| Compound | Case | Theory | Remark | Result |
|---|---|---|---|---|
| amorphous In2O3 (a-In2O3) | O atom (bonded to 4 In; 1.74 Å from the defect) at interstitial H (charge +1; as a hydroxyl; nearest metals In at 2.6 Å, In at 2.6 Å, In at 2.6 Å, In at 2.7 Å and In at 2.8 Å) | r2SCAN meta-GGA | such values missed their lab check; a learned potential made the glass | C_Q (e²qQ/h) of ¹⁷O 3.11 MHz; EFG asymmetry parameter η 0.66 |
| amorphous Ga-Zn oxide (Ga:Zn = 5:1) | O atom (bonded to 3 Ga; 3.45 Å from the defect) at an O vacancy (charge 0; the missing O was bonded to 3 Ga; nearest metals Ga at 1.5 Å, Ga at 1.6 Å, Ga at 2.3 Å, Ga at 3.4 Å and Ga at 3.4 Å) | HSE06 on r²SCAN geometries | such values missed their lab check; a learned potential made the glass | C_Q (e²qQ/h) of ¹⁷O 3.57 MHz |
| a-Ga-Zn-O (cation ratio Ga:Zn = 1:1) | O atom (bonded to 3 Ga at 1.89 Å), defect-free, quenched sample 5 | r²SCAN with semicore states | such values missed their lab check; a learned potential made the glass | C_Q (e²qQ/h) of ¹⁷O 4.74 MHz |
| In-Ga-Zn oxide (amorphous, 1:3:6 metal atomic ratio) | O atom (bonded to 1 Ga and 2 Zn; 3.01 Å from the defect) (the lower in coupling of 2 such) at an O vacancy holding one H (charge -1; as H on metal; the missing O was bonded to 1 Ga and 2 Zn; nearest metals Ga at 1.8 Å, Zn at 1.9 Å, Zn at 2.5 Å, Ga at 2.9 Å and Zn at 3.4 Å) | HSE06 on r²SCAN geometries | such values missed their lab check; a learned potential made the glass; it may ionize in a larger cell; metals trap two of the electrons, and in HSE06 such forms are almost never as stable as charge +1 | C_Q (e²qQ/h) of ¹⁷O -4.03 MHz |
| a-In-Ga-O (cation ratio In:Ga = 1:5) | O atom (bonded to 1 In and 2 Ga; 2.58 Å from the defect) at an O vacancy (charge 0; the missing O was bonded to 2 In and 2 Ga; nearest metals Ga at 1.0 Å, Ga at 2.2 Å, In at 2.2 Å, In at 2.8 Å and Ga at 3.2 Å) | HSE06 on r²SCAN geometries | such values missed their lab check; a learned potential made the glass | C_Q (e²qQ/h) of ¹⁷O 6.19 MHz |
| a-In-Ga-O (cation ratio In:Ga = 2:1) | O atom (bonded to 2 In and 1 Ga; 2.91 Å from the defect) at an O vacancy holding two H (charge +2; as one H on metal and a hydroxyl; the missing O was bonded to 2 In and 2 Ga; nearest metals Ga at 1.8 Å, Ga at 1.9 Å, In at 2.7 Å, In at 3.2 Å and Ga at 3.5 Å) | LAK on r²SCAN geometries | such values missed their lab check; a learned potential made the glass; includes a lasting rearrangement of the glass | C_Q (e²qQ/h) of ¹⁷O 5.29 MHz |
| a-InGaZnO4 cooled at a rate of 3 × 10¹² K/s | O atom (bonded to 1 In and 2 Ga at 1.84 to 2.16 Å), defect-free, quenched sample 6 | r²SCAN with semicore states | such values missed their lab check; a learned potential made the glass | C_Q (e²qQ/h) of ¹⁷O 5.88 MHz |
| In-Ga-Zn oxide (amorphous, 10:1:1 metal atomic ratio) | O atom (bonded to 2 In and 1 Zn; 3.41 Å from the defect) at interstitial H (charge -1; as H on metal; nearest metals In at 1.8 Å, In at 2.6 Å, In at 2.9 Å, In at 3.0 Å and In at 3.1 Å) | r2SCAN meta-GGA | such values missed their lab check; a learned potential made the glass; the structure isn't a minimum in HSE06; usually not the lowest form at this charge | C_Q (e²qQ/h) of ¹⁷O -3.14 MHz; EFG asymmetry parameter η 0.88 |
| In-Ga-Zn oxide (amorphous, 1:1:2 metal atomic ratio) | O atom (bonded to 1 In, 1 Ga and 2 Zn; 3.94 Å from the defect) at interstitial H (charge -1; as a hydroxyl; nearest metals Zn at 2.5 Å, Zn at 2.6 Å, Ga at 2.7 Å, In at 2.9 Å and Zn at 3.0 Å) | HSE06 on r²SCAN geometries | such values missed their lab check; a learned potential made the glass; metals trap two of the electrons, and in HSE06 such forms are almost never as stable as charge +1; includes a lasting rearrangement of the glass | C_Q (e²qQ/h) of ¹⁷O 3.29 MHz |
| a-In-Zn-O (cation ratio In:Zn = 1:1) | O atom (bonded to 4 Zn; 3.04 Å from the defect) at an O vacancy holding one H (charge -1; as H on metal; the missing O was bonded to 1 In and 2 Zn; nearest metals Zn at 1.7 Å, Zn at 1.9 Å, In at 2.1 Å, Zn at 3.3 Å and Zn at 3.5 Å) | r2SCAN meta-GGA | such values missed their lab check; a learned potential made the glass; it may ionize in a larger cell; metals trap two of the electrons, and in HSE06 such forms are almost never as stable as charge +1; the sign means little, as η is near 1 | C_Q (e²qQ/h) of ¹⁷O 2.03 MHz; EFG asymmetry parameter η 0.96 |
| a-In-Zn-O (cation ratio In:Zn = 1:5) | O atom (bonded to 1 In and 3 Zn; to 1 In and 2 Zn without the defect; 3.02 Å from the defect) at interstitial H (charge -1; as a hydroxyl; nearest metals Zn at 2.5 Å, Zn at 2.6 Å, Zn at 2.6 Å, Zn at 2.7 Å and In at 2.7 Å) | r2SCAN meta-GGA | such values missed their lab check; a learned potential made the glass; it may ionize in a larger cell; metals trap two of the electrons, and in HSE06 such forms are almost never as stable as charge +1; includes a lasting rearrangement of the glass | C_Q (e²qQ/h) of ¹⁷O 1.73 MHz; EFG asymmetry parameter η 0.74 |
| amorphous Ga-Zn oxide (Ga:Zn = 2:1) | O atom (bonded to 2 Ga and 1 Zn; 3.62 Å from the defect) at an O vacancy (charge +2; the missing O was bonded to 2 Ga and 1 Zn; nearest metals Ga at 2.1 Å, Zn at 2.1 Å, Ga at 2.5 Å, Zn at 2.8 Å and Ga at 3.1 Å) | LAK on r²SCAN geometries | such values missed their lab check; a learned potential made the glass; includes a lasting rearrangement of the glass | C_Q (e²qQ/h) of ¹⁷O 5.64 MHz |
| amorphous Ga2O3 (a-Ga2O3) | O atom (bonded to 3 Ga; 3.10 Å from the defect) at interstitial H (charge -1; as H on metal; nearest metals Ga at 1.5 Å, Ga at 2.4 Å, Ga at 3.1 Å, Ga at 3.2 Å and Ga at 3.3 Å) | r2SCAN meta-GGA | such values missed their lab check; a learned potential made the glass; usually not the lowest form at this charge | C_Q (e²qQ/h) of ¹⁷O 5.56 MHz; EFG asymmetry parameter η 0.61 |
| In-Ga-Zn oxide (amorphous, 1:2:1 metal atomic ratio) | O atom (bonded to 1 Ga and 2 Zn at 1.80 to 1.93 Å), defect-free, quenched sample 6 | LAK on r²SCAN geometries | such values missed their lab check; a learned potential made the glass | C_Q (e²qQ/h) of ¹⁷O 4.84 MHz |
| In-Ga-Zn oxide (amorphous, 4:2:3 metal atomic ratio) | O atom (neighbours Ga at 1.90 Å (which has 4 O), Zn at 2.06 Å (4 O), In at 2.10 Å (4 O), In at 2.29 Å (5 O); 2.2 Å from the defect) at an O vacancy (charge +2; the missing O was bonded to 2 In, 1 Ga and 1 Zn; nearest metals In at 2.1 Å, Zn at 2.3 Å, Ga at 2.5 Å, In at 2.7 Å and In at 3.4 Å) | HSE06 on r²SCAN geometries | such values missed their lab check; a learned potential made the glass | C_Q (e²qQ/h) of ¹⁷O 2.07 MHz; EFG asymmetry parameter η 0.26 |
| amorphous In-Ga-Zn oxide (In:Ga:Zn = 2:3:1) | O atom (bonded to 1 In and 2 Ga; 3.36 Å from the defect) at an O vacancy (charge +2; the missing O was bonded to 2 In and 2 Ga; nearest metals Ga at 2.2 Å, In at 2.4 Å, In at 2.5 Å, Ga at 3.0 Å and Ga at 3.3 Å) | LAK on r²SCAN geometries | such values missed their lab check; a learned potential made the glass | C_Q (e²qQ/h) of ¹⁷O 5.14 MHz |
| In-Ga-Zn oxide (amorphous, 4:1:1 metal atomic ratio) | O atom (bonded to 3 In; 3.80 Å from the defect) at an O vacancy (charge 0; the missing O was bonded to 4 In; nearest metals In at 1.8 Å, In at 2.0 Å, In at 2.4 Å, In at 2.7 Å and In at 3.6 Å) | r2SCAN meta-GGA | such values missed their lab check; a learned potential made the glass; it may ionize in a larger cell | C_Q (e²qQ/h) of ¹⁷O 5.80 MHz; EFG asymmetry parameter η 0.16 |
| a-In-Zn-O (cation ratio In:Zn = 1:2) | O atom (bonded to 1 In and 3 Zn; 3.50 Å from the defect) at an O vacancy (charge 0; the missing O was bonded to 4 Zn; nearest metals Zn at 1.6 Å, Zn at 1.7 Å, Zn at 1.8 Å, Zn at 2.4 Å and Zn at 3.4 Å) | HSE06 on r²SCAN geometries | such values missed their lab check; a learned potential made the glass | C_Q (e²qQ/h) of ¹⁷O 3.38 MHz |
| a-In-Ga-O (cation ratio In:Ga = 1:2) | O atom (bonded to 4 In; 3.49 Å from the defect) at an O vacancy (charge +2; the missing O was bonded to 2 In and 1 Ga; nearest metals Ga at 2.2 Å, In at 2.5 Å, Ga at 2.5 Å, In at 2.9 Å and In at 3.5 Å) | r2SCAN meta-GGA | such values missed their lab check; a learned potential made the glass | C_Q (e²qQ/h) of ¹⁷O -2.46 MHz; EFG asymmetry parameter η 0.70 |
| amorphous In-Ga-Zn oxide (In:Ga:Zn = 3:2:1) | O atom (bonded to 2 In and 1 Ga; 3.81 Å from the defect) at an O vacancy holding two H (charge 0; as two H on metals; the missing O was bonded to 1 In, 1 Ga and 1 Zn; nearest metals Ga at 1.8 Å, Zn at 1.9 Å, In at 2.2 Å, Ga at 3.2 Å and Ga at 3.5 Å) | HSE06 on r²SCAN geometries | such values missed their lab check; a learned potential made the glass | C_Q (e²qQ/h) of ¹⁷O 4.84 MHz |
| amorphous In-Ga-Zn oxide (In:Ga:Zn = 2:1:3) | O atom (bonded to 3 In and 1 Ga at 1.92 to 2.31 Å), defect-free, quenched sample 7 | r²SCAN with semicore states | such values missed their lab check; a learned potential made the glass | C_Q (e²qQ/h) of ¹⁷O 2.38 MHz |
| a-In-Ga-O (cation ratio In:Ga = 1:1) | O atom (bonded to 2 In and 1 Ga; 3.78 Å from the defect) at interstitial H (charge -1; as a hydroxyl; nearest metals Ga at 2.3 Å, Ga at 2.6 Å, In at 2.6 Å, Ga at 2.6 Å and In at 2.7 Å) | LAK on r²SCAN geometries | such values missed their lab check; a learned potential made the glass; metals trap two of the electrons, and in HSE06 such forms are almost never as stable as charge +1; includes a lasting rearrangement of the glass | C_Q (e²qQ/h) of ¹⁷O 4.74 MHz |
| a-In-Zn-O (cation ratio In:Zn = 5:1) | O atom (bonded to 1 In and 3 Zn; 3.53 Å from the defect) at an O vacancy (charge +2; the missing O was bonded to 1 In and 2 Zn; nearest metals In at 2.2 Å, Zn at 2.3 Å, Zn at 2.5 Å, In at 3.2 Å and In at 3.7 Å) | r2SCAN meta-GGA | such values missed their lab check; a learned potential made the glass | C_Q (e²qQ/h) of ¹⁷O -3.13 MHz; EFG asymmetry parameter η 0.75 |
| In-Ga-Zn oxide (amorphous, 2:1:2 metal atomic ratio) | O atom (bonded to 1 In and 3 Zn; 3.49 Å from the defect) at an O vacancy holding two H (charge +2; as one H on metal and a hydroxyl; the missing O was bonded to 3 In and 1 Zn; nearest metals Zn at 1.9 Å, In at 2.1 Å, In at 2.2 Å, Ga at 3.7 Å and In at 3.8 Å) | HSE06 on r²SCAN geometries | such values missed their lab check; a learned potential made the glass | C_Q (e²qQ/h) of ¹⁷O -1.76 MHz |